Simulation summary

Compound & System & Theory & Remark & Relative energy with respect to the wurtzite phase [meV per formula unit] \\
\hline
zinc blende AlN with In on 16.7% of the cation sites & stress-free, one quasi-random Al40In8N48 cell & r2SCAN+rVV10 & not checked against measurements & 52.7 \\
AlN:Nd (25 cat%), layered hexagonal structure with the layers fixed flat & zero pressure, one Al$_{36}$Nd$_{12}$N$_{48}$ SQS & r2SCAN+rVV10 & not checked against measurements & 319.2 \\
zinc blende Ga0.75Sc0.25N with Gd on 4.17% of the cation sites & stress-free, one quasi-random Ga34Sc12Gd2N48 cell & HSE06 on r2SCAN+rVV10 geometries & not checked against measurements & 68.5 \\
rocksalt-structured ZnO with substitutional Ca at a cation fraction of 4.17% & zero pressure, one Zn$_{46}$Ca$_2$O$_{48}$ SQS & DFT (PBEsol) & the same calculation in r2SCAN+rVV10 missed its lab check & 201.1 \\
(Mg, Zr) co-doped layered hexagonal AlN with 8.33% Mg and 8.33% Zr on the cation sites, layers held flat & zero pressure, one Al$_{40}$Mg$_4$Zr$_4$N$_{48}$ SQS & DFT (r2SCAN) & not checked against measurements & 159.5 \\
Al$_{0.67}$Sc$_{0.33}$N:In (4.17 cat%), layered hexagonal structure with the layers fixed flat & zero pressure, one Al$_{30}$Sc$_{16}$In$_2$N$_{48}$ SQS & DFT (PBEsol) & not checked against measurements & 56.4 \\
hexagonal AlN (layered, basal planes fixed flat) with site occupancies of 4.17% Be (cation) and 4.17% O (anion) & zero pressure, one Al$_{46}$Be$_2$N$_{46}$O$_2$ SQS & HSE06 on r2SCAN+rVV10 geometries & not checked against measurements & 221.9 \\
ZB AlN containing 25% magnesium and 12.5% tantalum (cation basis) & zero pressure, one Al$_{30}$Mg$_{12}$Ta$_6$N$_{48}$ SQS & HSE06 on r2SCAN+rVV10 geometries & not checked against measurements & 96.7 \\
rocksalt-structured ZnO with substitutional Ca at a cation fraction of 33.3% & zero pressure, one Zn$_{32}$Ca$_{16}$O$_{48}$ SQS & DFT-LDA & the same calculation in r2SCAN+rVV10 missed its lab check & 38.5 \\
zinc blende GaN with Zn on 8.33% of the cation sites and Nb on 4.17% of the cation sites & stress-free, one quasi-random Ga42Zn4Nb2N48 cell & DFT-LDA & not checked against measurements & 45.2 \\
zinc blende GaN doped with 4.17% Nd on the cation sites & zero pressure, one Ga$_{46}$Nd$_2$N$_{48}$ SQS & DFT (PBEsol) & not checked against measurements & 17.4 \\
layered hexagonal (held flat) Al0.75Sc0.25N with Ge on 12.5% of the cation sites and compensating vacancies on 4.17% of the cation sites & stress-free, one quasi-random Al28Sc12Ge6N48 cell & DFT-LDA & not checked against measurements & 110.6 \\
Al$_{0.83}$Sc$_{0.17}$N:Ga (8.33 cat%), layered hexagonal structure with the layers fixed flat & zero pressure, one Al$_{36}$Sc$_8$Ga$_4$N$_{48}$ SQS & r2SCAN+rVV10 & not checked against measurements & 171.7 \\
zinc blende GaN doped with 4.17% Yb on the cation sites & zero pressure, one Ga$_{46}$Yb$_2$N$_{48}$ SQS & DFT (PBEsol) & not checked against measurements & 16.8 \\
(Zn, Si) co-doped layered hexagonal GaN with 25% Zn and 25% Si on the cation sites, layers held flat & zero pressure, one Ga$_{24}$Zn$_{12}$Si$_{12}$N$_{48}$ SQS & DFT-LDA & not checked against measurements & 473.0 \\
ZB GaN containing 25% zinc and 25% titanium (cation basis) & zero pressure, one Ga$_{24}$Zn$_{12}$Ti$_{12}$N$_{48}$ SQS & DFT (r2SCAN) & not checked against measurements & 23.5 \\